Calculated properties

compound  system  theory  remark  dopant formation energy with bixbyite Y<sub>2</sub>O<sub>3</sub> as source and monoclinic HfO<sub>2</sub> as sink [eV per Y]
a free-standing (111) film of 6 cation layers cut from polar orthorhombic (Pca21) HfO2  polar axis c, 1×2 cell, with 2 × (OH⁻ added on the positive face and H⁺ added on the negative face), doped with 2 Y for Hf and 1 O vacancy per 90 Å² cell, dopants in the outermost cation layer at the polarization's positive face  LDA on r²SCAN+rVV10 geometries  not checked against measurements  -1.173